Simulation summary

the AgCoF4 (0 1 0) surface in Cmmm (3.6 Å thick layer) was studied in PBEsol (remark: not the ground state), where its work function φ equals 6.78 eV.
the TiPd4 (1 1 0) surface in I4/m (4.4 Å thick layer) was studied in vdW-DF-cx (remark: doubtful: it includes the strain energy of another functional's geometry), where its surface energy equals 2.30 J/m^2.
Within PBEsol, Li2ZnSi in F-43m is found to have a Voigt–Reuss–Hill shear modulus of 54.87 GPa, an E_Hill of 126.9 GPa, an elastic tensor component C11 of 104.6 GPa, an elastic tensor component C12 of 40.00 GPa and an elastic tensor component C44 of 78.24 GPa.
Within HSE06, the Ti2Ta2NbRu5 (1 1 0) surface in P4/mmm (8.6 Å thick layer) is found to have a work function φ of 4.69 eV.
the Y2PtTe (11-20) surface in R3m (12.4 Å thick layer) was studied in r²SCAN+SOC, where its density of electronic states g(E) within roughly 0.2 eV on either side of the Fermi level equals 0.356 states/eV per atom.
A (100)-oriented slab of V5Mo2 (approx. thickness: 9 Å, orientation: {332} (parent cubic basis), substitution: Ta for outermost V) was studied in r2SCAN, where its work function φ equals 3.57 eV.
Within r²SCAN+SOC, HfTi2Se in Cmcm (remark: doubtful: it includes the strain energy of another functional's geometry) is found to have a ΔEf of -0.74 eV atom⁻¹.
Within PBEsol+DMFT, TiCoSi in P-62m is found to have a maximum long-time d-shell magnetic moment in the paramagnetic phase of 0.163 μB, a maximum instantaneous local moment of a d shell of 1.607 μB and a mass enhancement m*/m of 1.287.